compound  space group  theory  calculated minimum vertical gap between the valence and conduction bands [eV]  crystallographic density D_x [g/cm^3]  energy above the convex hull of competing phases [meV per atom]
SiB2S3  No. 204  HSE06 hybrid DFT  0.63  1.88  44